Computed values

Calculations on FeNi5O6 (C2/m, #12) with r²SCAN+U yield a density of 6.61 g/cm³ and an energy above competing phases of 28 meV/atom.
Calculations on Ta6N5 (R-3m, #166) with r²SCAN yield a magnetic moment of 0.00 μB per atom.
Calculations on Bi3CaBa6KTe3 (R3, #146) with HSE yield a theoretical least direct gap of 1.70 eV and a theoretical band gap with spin-orbit coupling of 1.22 eV.
Calculations on InLiOF2 (Pnma, #62) with r²SCAN+rVV10 yield a density of 4.73 g/cm³, an energy above competing phases of 80 meV/atom and a cohesive energy of 4.39 eV/atom.
Calculations on SnY7N7 (P4/mmm, #123) with r²SCAN yield a shear modulus of 77 GPa and a Young's modulus of 193 GPa.
With r²SCAN, we obtain for ordered HfSb0.5As0.5 (P6_3/mmc, #194) a shear modulus of 65 GPa and a Young's modulus of 165 GPa.
Calculations on VCr2InK2S8 (C2/m, #12) with r²SCAN yield a volume of 23.8 Å³ per atom.
Calculations on HoNaGe2Te4 (Pbam, #55) (gap: HSE06, wavelength: 589, thickness: 500) with r²SCAN+rVV10 with independent particles and HSE06's gap yield a spread of the onset of absorption between polarisations of 0.64 eV, an absorption coefficient at 589 nm of 23.22 per μm, a limiting solar efficiency of a film 500 nm thick of 32.0 % and an electronic permittivity by independent particles of 12.83.
With r²SCAN, we obtain for Hf2GeSi3 (I-4m2) a bulk modulus of 132 GPa.
Calculations on a C-on-N substitution in AlGa2N3 (Cmc2_1, #36) with the study of a defect (r²SCAN+rVV10, along one configuration coordinate) yield a room-temperature width of the acceptor's emission band of 0.45 eV and a defect's Huang-Rhys factor of 7.8.
Calculations on Co3SeS5 (P2_1, #4) with r²SCAN yield a shear modulus of 64 GPa and a Young's modulus of 160 GPa.
Calculations on the (101) surface of YbSbSe3 (P21/c) with r²SCAN+D4 (remark: perhaps lowered by a distortion) yield a surface energy of 0.44 J/m².
With r²SCAN, we obtain for the (102) surface of ScWC2 (Pnma) a work function of 3.90 eV.
Calculations on CaScHf3N5 (C2/m) with GGA-PBEsol yield a volume of 11.8 Å³ per atom.
Calculations on IrTaSi (F-43m, #216) with r²SCANh yield a theoretical band gap of 1.49 eV.
With the study of doping limits (r²SCAN, against HSE06's band edges), we obtain for Al6Mg9Na8SiP16 (P1, #1) a p-type doping limit above the valence-band top of 0.80 eV, a n-type doping limit below the conduction-band bottom of 0.90 eV and a lower doping limit of 0.80 eV.
Calculations on Bi2O2Te (I4/mmm, #139) with HSE yield an energy of the cheapest swap of two unlike atoms of 2.85 eV.
Calculations on Ca3Mn2C5N10 (C2/m, #12) with r²SCAN+rVV10 yield a holes' least distance to the next band, among the states near their edge of 0.00 eV, a hole mass in the lightest direction of 1.86 mₑ, a hole mass in the heaviest direction of 5.66 mₑ, a distance from the holes' edge to the other spin's of 0.00 eV and a holes' distance to the next band at their edge of 0.02 eV.
With r²SCAN, we obtain for the Pt5Ni3(221) surface (Cmmm, #65) an adsorption energy of H by r2SCAN of -0.43 eV, an adsorption energy of S by r2SCAN of -1.75 eV and an adsorption energy of H less that of S by r2SCAN of 1.32 eV.
Calculations on the Ta4TiN5(10-10) surface (P-62m, #189) with r²SCAN yield a surface energy of 3.18 J/m².
With HSE06 with spin-orbit coupling where it matters, averaged at 300 K, over all directions, we obtain for BeCdTe2 (P3m1, #156) a mean hole mass in HSE06 of 0.34 mₑ.
With r²SCAN, we obtain for LiBeSb (P63mc) a shear modulus of 53 GPa and a Young's modulus of 122 GPa.
With r²SCAN+rVV10, we obtain for the HgCuSeBr(012) surface (Pmma, #51) a surface energy of 0.35 J/m².
Calculations on the (111) surface of Rb3NbO4 (Pnma) with r²SCAN yield a surface energy of 0.28 J/m².
With revTPSS, we obtain for Nb4CoGa (P4/mcc) a magnetic moment of 0.00 μB per atom.
With r²SCAN, we obtain for a neutral N vacancy in Nb3TiN6 (P2_1/m, #11) (nitrogen chemical potential at its upper limit) a formation energy of 0.28 eV.
With r²SCANh, we obtain for Ti16CuBiPb6O40 (P1, #1) a theoretical band gap with spin-orbit coupling of 2.69 eV, a density of 5.59 g/cm³ and an energy above competing phases of 55 meV/atom.
With r²SCAN, we obtain for BaYAgSeS2 (P21/m) a shear modulus of 27 GPa and a Young's modulus of 68 GPa.
With r²SCAN, we obtain for Cd4NiTi4 (I4/mmm, #139) a shear modulus of 40 GPa and a Young's modulus of 106 GPa.
With the study of adsorption in HSE06+D4 (starting from r²SCAN's structures), we obtain for the ordered Zr0.25Ti0.75O2(110) surface (C2/c, #15) an adsorption energy of H2O by HSE06+D4 of -0.87 eV, an adsorption energy of NH3 by HSE06+D4 of -1.17 eV and an adsorption energy of H2O less that of NH3 by HSE06+D4 of 0.30 eV.
Calculations on Ti2Na2Ge2O (I4/mmm, #139) with r²SCAN yield a volume of 18.4 Å³ per atom.
Calculations on MoHf4C5 (I4/m, #87) with r²SCAN yield a volume of 12.0 Å³ per atom.